Computed values

| Compound | Space group | Case | Method | Remark | Result |
|---|---|---|---|---|---|
| Cd3ZnSe3Te | Cm, No. 8 | - | HSE06 | without LO-TO splitting | highest optical phonon frequency at Γ 191 1/cm |
| In3BP4 | P-4m2, No. 115 | - | PBEsol | - | elastic-constant Debye temperature T_D 337.0 K |
| InGa5As6 | P31m, No. 157 | ε = +3% along [11-20], all other strain components zero | MACE-MPA-0 (machine-learned potential) | - | elastic strain energy 6.565 meV per atom; uniaxial stress (tension positive) 2.779 GPa |
| NbRh2Pd | P4/mmm, No. 123 | - | PET-OMAD-S (machine-learned potential) | - | elastic stiffness c44 147.3 GPa; Poisson's ratio (Voigt–Reuss–Hill average) 0.278; polycrystalline longitudinal sound velocity 5.941 km/s; transverse acoustic velocity v_T in polycrystalline form 3.293 km/s; elastic-constant Debye temperature T_D 448.5 K |
| Ba2Zn2SiAl | P-6m2 | on the lattice of Ba2Zn2SiSn | r2SCAN+SOC | - | density of states within about 0.2 eV of the Fermi energy 0.563 states/eV per atom |
| Ca2LaNi | P4mm, No. 99 | - | vdW-DF-cx | - | V/N 28.9 Å^3/atom |
| HfTi3Sn8 | P422, No. 89 | - | r²SCAN | - | theoretical density 7.390 g/cm³; average nearest-neighbor distance ⟨d_NN⟩ 2.882 angstrom; lattice parameter a 6.965 angstrom; c-axis lattice parameter 5.891 angstrom; average bond length from Hf to its 10 closest atoms 2.958 angstrom; average bond length from Ti to its 10 closest atoms 2.908 angstrom |
| HgZn3S4 | P-4m2, No. 115 | - | PBEsol | - | ΔH_f -0.64 eV per atom |
| Zn2Cd4SeTe5 | P3m1 | - | BEEF-vdW | - | calculated band-gap energy 0.39 eV |
| BaAg2Si2 | I4/mmm, No. 139 | - | PET-OMAD-S (machine-learned potential) | - | lowest optical phonon frequency at Γ (imaginary shown as negative) 71.08 1/cm |
| PdPtGeSi | Pmc21, No. 26 | - | r²SCAN | - | density of states within about 0.2 eV of the Fermi energy 0.237 states/eV per atom |
| BiAs2PS6 | Pm | - | rVV10 | - | conduction-band effective mass 0.52 m_0 |